First-principles data

* Mn3Co4Al in Cmmm, no. 65, +0.75% equibiaxial strain in (001): PBEsol+DMFT largest lasting moment of a d shell in the paramagnet 3.178 μB, largest instantaneous moment of a d shell 3.417 μB